formula, symmetry, case, functional, Bader charge of the Bi atom in charge state +2 [e], Bader charge of the Bi atom in charge state +1 [e], Bader charge of the Bi atom in charge state 0 [e], Bader charge of the Bi atom in charge state -1 [e], Bader charge of the Bi atom in charge state -2 [e]
monoclinic ScAl7N8, #8, "Bi on the Al site, ordered alloy, Wyckoff position 2a, coordinated by 4 N at an average distance of 1.91 Å", r²SCAN, 1.90, 1.60, 1.42, 0.93, 0.43